Simulation summary

Na4TiO4 in P-1 was studied in DFT (r2SCAN), where its bulk modulus B0 equals 58 GPa.